r²SCAN run on FeB-type lanthanum monosilicide (space group Pnma) finished: lowest plasma frequency of any direction = 2.47 eV, highest plasma frequency of any direction = 3.58 eV, root-mean-square Fermi velocity = 3.33 10⁵ m/s, resistivity times mean free path = 19.5 10⁻¹⁶ Ω m², resistivity times mean free path, along the best axis = 14.2 10⁻¹⁶ Ω m², resistivity times mean free path, along the worst axis = 29.0 10⁻¹⁶ Ω m²
r²SCAN run on AlYSi (space group Cmcm) finished: lowest plasma frequency of any direction = 3.15 eV, highest plasma frequency of any direction = 5.06 eV, root-mean-square Fermi velocity = 7.04 10⁵ m/s, resistivity times mean free path = 19.6 10⁻¹⁶ Ω m², resistivity times mean free path, along the best axis = 13.4 10⁻¹⁶ Ω m², resistivity times mean free path, along the worst axis = 34.0 10⁻¹⁶ Ω m²
r²SCAN run on OsSc (space group Pm-3m) finished: lowest plasma frequency of any direction = 8.16 eV, highest plasma frequency of any direction = 8.16 eV, root-mean-square Fermi velocity = 5.84 10⁵ m/s
r²SCAN run on Sc3Ru3GeAs2 (space group P-62m) finished: lowest plasma frequency of any direction = 1.17 eV, highest plasma frequency of any direction = 6.18 eV, root-mean-square Fermi velocity = 5.68 10⁵ m/s, resistivity times mean free path = 21.3 10⁻¹⁶ Ω m², resistivity times mean free path, along the best axis = 7.9 10⁻¹⁶ Ω m², resistivity times mean free path, along the worst axis = 148.6 10⁻¹⁶ Ω m²
PBE run on AgPdTh (space group I4/mmm) finished: lowest plasma frequency of any direction = 3.47 eV, highest plasma frequency of any direction = 3.55 eV, root-mean-square Fermi velocity = 3.52 10⁵ m/s, resistivity times mean free path = 15.3 10⁻¹⁶ Ω m², resistivity times mean free path, along the best axis = 14.8 10⁻¹⁶ Ω m², resistivity times mean free path, along the worst axis = 16.3 10⁻¹⁶ Ω m²
r²SCAN run on SnHgNi₃S₂ (space group R-3m) finished: lowest plasma frequency of any direction = 1.45 eV, highest plasma frequency of any direction = 2.34 eV, root-mean-square Fermi velocity = 2.57 10⁵ m/s, resistivity times mean free path = 33.8 10⁻¹⁶ Ω m², resistivity times mean free path, along the best axis = 27.0 10⁻¹⁶ Ω m², resistivity times mean free path, along the worst axis = 67.8 10⁻¹⁶ Ω m²
PBE run on Th6Pd5Au3 (space group R3) finished: lowest plasma frequency of any direction = 1.78 eV, highest plasma frequency of any direction = 2.12 eV, root-mean-square Fermi velocity = 1.93 10⁵ m/s, resistivity times mean free path = 28.5 10⁻¹⁶ Ω m², resistivity times mean free path, along the best axis = 24.1 10⁻¹⁶ Ω m², resistivity times mean free path, along the worst axis = 31.4 10⁻¹⁶ Ω m²
PBE run on TiIrGa (space group Pnma) finished: lowest plasma frequency of any direction = 2.29 eV, highest plasma frequency of any direction = 3.17 eV, root-mean-square Fermi velocity = 3.09 10⁵ m/s, resistivity times mean free path = 18.9 10⁻¹⁶ Ω m², resistivity times mean free path, along the best axis = 15.6 10⁻¹⁶ Ω m², resistivity times mean free path, along the worst axis = 29.8 10⁻¹⁶ Ω m²
PBEsol run on Pd₃Ba₄Si₅ (space group R3) finished: lowest plasma frequency of any direction = 1.88 eV, highest plasma frequency of any direction = 1.89 eV, root-mean-square Fermi velocity = 2.78 10⁵ m/s, resistivity times mean free path = 40.8 10⁻¹⁶ Ω m², resistivity times mean free path, along the best axis = 38.6 10⁻¹⁶ Ω m², resistivity times mean free path, along the worst axis = 42.0 10⁻¹⁶ Ω m²
PBE run on Os₂VTi (space group Fm-3m) finished: lowest plasma frequency of any direction = 4.34 eV, highest plasma frequency of any direction = 4.34 eV, root-mean-square Fermi velocity = 3.30 10⁵ m/s, resistivity times mean free path = 9.4 10⁻¹⁶ Ω m², resistivity times mean free path, along the best axis = 9.4 10⁻¹⁶ Ω m², resistivity times mean free path, along the worst axis = 9.4 10⁻¹⁶ Ω m²
r²SCAN run on BeCeB (space group P-62m) finished: lowest plasma frequency of any direction = 1.80 eV, highest plasma frequency of any direction = 2.47 eV, root-mean-square Fermi velocity = 1.46 10⁵ m/s, resistivity times mean free path = 18.9 10⁻¹⁶ Ω m², resistivity times mean free path, along the best axis = 13.0 10⁻¹⁶ Ω m², resistivity times mean free path, along the worst axis = 24.4 10⁻¹⁶ Ω m²
r2SCAN+rVV10 run on LaPtSi (space group I41md) finished: lowest plasma frequency of any direction = 2.64 eV, highest plasma frequency of any direction = 3.22 eV, root-mean-square Fermi velocity = 3.47 10⁵ m/s, resistivity times mean free path = 21.1 10⁻¹⁶ Ω m², resistivity times mean free path, along the best axis = 18.8 10⁻¹⁶ Ω m², resistivity times mean free path, along the worst axis = 27.9 10⁻¹⁶ Ω m²